Simulation summary

crystal & symmetry & method & remark & enthalpy of formation [eV/atom] \\
\hline
MgCdSeS & Cm & PBE+D3(BJ) & doubtful: it includes the strain energy of another functional's geometry & -0.98 \\
GaAl3Sb4 & Pm & PET-MAD-S 1.6 (machine-learned potential) & - & -0.25 \\